First-principles data

Crystal; System; Theory; Remark; Charge state stable throughout the bandgap of single-layer WSe₂ [e]
H at an interstitial site near the interface between the WSe₂ monolayer and its amorphous HfO₂ overlayer; monolayer WSe₂, 0.4 Å from interface 2, O CN = 1 at q = +1, Hf CN = 2 at q = -1; HISS; "one site in one model; shallow levels aren't counted"; 1